Calculated properties

KCuH2 (C2/m) by HSE06 -> calculated Eg (direct) 2.603 eV
Fe6Ga2C (P4/mmm) by HSE06 -> calculated band gap 0.00 eV
In7Sn3 (C2/m) by HSE06 -> density of states N(E) averaged over approximately EF ± 0.2 eV 0.437 states/eV per atom
VNi2Ag (P4/mmm), on the lattice of VPd2Ag by r2SCAN (remark: without LO-TO splitting) -> highest optical phonon frequency at Γ 233 cm⁻¹